KNbO3/Y0.5Bi0.5Sc0.75Lu0.25O3 heterojunction grown on SrTiO3(001) by a dielectric-dependent hybrid with spin–orbit coupling => hole barrier from the first layer into the second -1.146 eV, theoretical first layer's gap 2.983 eV, theoretical second layer's gap 4.165 eV